Calculated properties

Q: What does DFT (r2SCAN) give for Li2Rh2GeO6 (C2/m)?
A: The ΔE_hull is 48 meV per atom, the cohesive energy per atom is 4.72 eV atom⁻¹ and the density is 5.83 g cm⁻³.

Task: estimate the DFT (r2SCAN) result for monoclinic TlLuP2S6 (P2_1, #4).
Answer: electron DOS mass mde 1.4 m₀, electron effective density of states (Nc) at 300 K 4.1e+19 per cm³, energy separation between the two lowest conduction bands 0.37 eV, effective mass of holes 1.5 m₀, effective hole mass for density of states calculations 2.7 m₀ and VB effective density of states at 300 K 1.1e+20 per cm³

Task: estimate the DFT (r2SCAN) result for hexagonal YV6Sn2Ge4 (P6/mmm, #191).
Answer: principal EFG component Vzz at the Y site -3.44 ×10²¹ V/m², (Vxx − Vyy)/Vzz at the Y site 0.00, principal EFG component Vzz at the V site -6.66 ×10²¹ V/m², (Vxx − Vyy)/Vzz at the V site 0.88, absolute value of eQV_zz/h at the vanadium nucleus 8.38 MHz and highest ν_NQR(V) 1.65 MHz

Q: What does r2SCAN+rVV10 give for monoclinic YZnCl5 (C2/c, #15)?
A: The mh at 3° to the (001) plane normal is 2.9 m₀, the hole eff. mass (3° from a) is 5.2 m₀ and the hole mass along the b-axis is 5.9 m₀.

Q: What does DFT (r2SCAN) give for monoclinic MgV3O9 (C2/c, #15)?
A: The band gap pressure coefficient is 16.2 meV/GPa, the calculated band-gap deformation potential dE_g/d ln V is -0.44 eV, the calculated direct band gap deformation potential ∂Eg,dir/∂ln V is -0.51 eV, the logarithmic volume derivative of the magnetic moment is 0.16 and the bulk modulus B is 26.9 GPa.

Task: estimate the r2SCAN+U result for Fe(SO4)F (P-1).
Answer: average Bader volume per Fe atom 7.4 Å^3, average Bader volume per S atom 3.4 Å^3, average Bader volume per O atom 15.1 Å^3 and average Bader volume per F atom 14.1 Å^3

Q: What does r2SCAN+rVV10 give for monoclinic Ag3TaBr2Cl6 (C2/m, #12)?
A: The occupied Cl 3p band center relative to the valence band maximum is -3.53 eV.

Q: What does DFT (r2SCAN) give for 119Sn Mössbauer spectroscopy of tetragonal LaNiRhSnP (P4/nmm, #129)?
A: The isomer shift (IS) at the Sn site relative to CaSnO3 or SnO2 is 1.66 mm/s, the Sn quadrupole splitting is 1.34 mm/s, the principal EFG component Vzz at the Sn site is -16.2 ×10²¹ V/m² and the (Vxx − Vyy)/Vzz at the Sn site is 0.00.

Q: What does DFT (r2SCAN) give for orthorhombic YIn2 (Imma, #74)?
A: The ΔEf is -0.6 eV atom⁻¹.

Task: estimate the r2SCAN+rVV10 result for monoclinic C8H13I2NO (P2_1, #4).
Answer: shear modulus of elasticity 4.5 GPa, E-modulus 11.9 GPa, lateral contraction ratio ν 0.32, density 2.25 g cm⁻³, bulk modulus B 10.1 GPa and elastic anisotropy (universal index) 3.0

Q: What does r2SCAN+rVV10 give for trigonal K6HgO2 (P-31m, #162)?
A: The K 3p orbital occupancy per atom is 5.9, the normalized first moment of the occupied K 3p projected density of states about EF is -14.72 eV, the Hg 5d orbital occupancy per atom is 10, the normalized first moment of the occupied Hg 5d projected density of states about EF is -7.78 eV, the O 2p orbital occupancy per atom is 5.4 and the normalized first moment of the occupied O 2p projected density of states about EF is -1.51 eV.

Task: estimate the DFT (r2SCAN) result for monoclinic Mg5Ga5Al2 (C2/m, #12).
Answer: interband part of Im ε(ω) at a photon energy of 3 eV 11 and interband part of Im ε(ω) at a photon energy of 5 eV 2.3